Computed values

PBEsol ΔSCF on r2SCAN+rVV10 geometries gives a surface C atom (bonded to 3 H, and to O of the adsorbate; 3.1 Å above the adsorbate-free surface's top heavy atom) beside reacted RuO4 (turned into CH3O4Ru (with CH3 from the slab, on Si)) on α-cristobalite SiO2(101) with 4.9 Si-CH3 per nm² (coverage 0.61 per nm²) (remark: its lab check passed, but had no case like this; other products may be lower) a C 1s binding energy (referenced to the vacuum level of the adsorbate-free surface, calibrated to one measured line) of 291.85 eV. r2SCAN ΔSCF on r2SCAN+rVV10 geometries gives a C atom (bonded to 3 H and Al, and to Hf of the surface) of intact adsorbed AlMe2(OiPr) on pristine (-111) facet of m-HfO<sub>2</sub> (adsorbed at an areal density of 0.76/nm²) (remark: its lab check passed, but had no case like this) a C 1s binding energy (referenced to the vacuum level of the adsorbate-free surface, calibrated to one measured line) of 288.75 eV.